| crystal | space group | case | method | remark | result |
|---|---|---|---|---|---|
| w-AlN | - | (Li_Al + V_N) complex, charge 0, spin 1/2, about Cs symmetry, nucleus: N with 4 Al at 1.85 to 1.91 Å, 1.85 Å from the atom with the most spin, mean of 2 alike, the lower in isotropic coupling's size of 2 such | DD-PBE0 on HSE06 geometries | - | isotropic ¹⁴N hfcc 5.48 MHz; ¹⁴N dipolar HFCC A_dip (A∥ = A_iso + 2A_dip) 1.49 MHz; ¹⁴N quadrupole coupling constant e²qQ/h 0.47 MHz; integrated spin magnetization in the atom's Voronoi volume 0.028 electrons |
| wurtzite GaN | P6₃mc | (Al_Ga + Ca_Ga) complex, charge +1, spin 1, about C1 symmetry, nucleus: N with 3 Ga at 1.96 to 1.98 Å and 1 Ca at 2.26 Å, 3.84 Å from the atom with the most spin | r²SCAN on HSE06 geometries | in a test radical the isotropic part was over 25% off the all-electron value | isotropic ¹⁴N hfcc 18.0 MHz; ¹⁴N dipolar HFCC A_dip (A∥ = A_iso + 2A_dip) 13.3 MHz |
| c-BN | - | (Si_B + Si_B) complex, charge +1, spin 1/2, about C2v symmetry, nucleus: N with 4 B at 1.57 to 1.59 Å, 2.98 Å from the atom with the most spin, mean of 2 alike | PBEsol on HSE06 geometries | - | isotropic ¹⁴N hfcc 12.4 MHz; ¹⁴N dipolar HFCC A_dip (A∥ = A_iso + 2A_dip) 0.18 MHz; ¹⁴N quadrupole coupling constant e²qQ/h 0.31 MHz; integrated spin magnetization in the atom's Voronoi volume 0.004 electrons |